DFT results

Si7C5Ge2 in Imm2, #44, Sb-for-Ge substitution (Sb_Ge), 1 of 4 replaced / PBEsol / substitution energy E_sub 1.1 eV
Si5C in Cmc21, N substituting for C, 1 in 6 / r2SCAN / substitution energy E_sub -1.2 eV
FeIn2Se4 in I-42m, Li substituting for Fe, 1 in 5 / r2SCAN / substitution energy E_sub -1.5 eV
LaCu2Sb2Se2O4 in Fmmm, Ag substituting for Cu, 1 in 6 / rVV10 (remark: doubtful: it relaxed to a cell whose proportions differ from the given one's by over 8%) / substitution energy E_sub 0.4 eV
HfMoN2 in P312, #149, Bi-for-Mo substitution (Bi_Mo) (site 3 of 3), 1 of 9 replaced / PET-MAD-S 1.6 (machine-learned potential) / substitution energy E_sub 5.2 eV
YAg5Al7 in C2, Ge substituting for Al (next to 6 Ag, 7 Al and 1 Y), 1 in 14 / PBEsol / substitution energy E_sub 0.2 eV
A15 Mo3Sn in Pm-3n, #223, Pt-for-Mo substitution (Pt_Mo), 1 of 24 replaced / MACE-MPA-0 (machine-learned potential) / substitution energy E_sub 0.6 eV
Cs4In2S5 in P-1, #2, Ba-for-Cs substitution (Ba_Cs) (3-fold site), 1 of 16 replaced / r2SCAN / substitution energy E_sub 0.0 eV
GeSe2 in I-42d, #122, I-for-Se substitution (I_Se), 1 of 32 replaced / HSE06 / substitution energy E_sub 1.3 eV
FeCo2Ga in Fm-3m, #225, W-for-Ga substitution (W_Ga), 1 of 8 replaced / PBEsol / substitution energy E_sub 1.5 eV
SnTeS4 in Pmn21, #31, In-for-Te substitution (In_Te), 1 of 4 replaced / r2SCAN+D3(BJ)-ATM / substitution energy E_sub -1.8 eV
BaAg2GeSe4 in I222, #23, Sn-for-Ge substitution (Sn_Ge), 1 of 4 replaced / r2SCAN / substitution energy E_sub -0.1 eV
rhombohedral As2Te3, B-for-Te substitution (B_Te) (6-fold site), 1 of 21 replaced / r2SCAN+D3(BJ) / substitution energy E_sub 2.5 eV
L12 TiAl3 in Pm-3m, Nb substituting for Al, 1 in 24 / HSE06 / substitution energy E_sub -0.3 eV
Hf3Pt4Si4 in C2/m, Ge substituting for Si (next to 3 Hf and 6 Pt), 1 in 12 / r2SCAN / substitution energy E_sub 0.8 eV
Hf3SnO8 in P2, #3, Zr-for-Hf substitution (Zr_Hf) (site 1 of 3), 1 of 6 replaced / r2SCAN (remark: doubtful) / substitution energy E_sub 0.2 eV